r2SCAN+rVV10 gives As substituting for Te (site 1 of 2) in a sheet of GeSb2Se2Te2 (1 in 8) a substitution energy of 0.5 eV.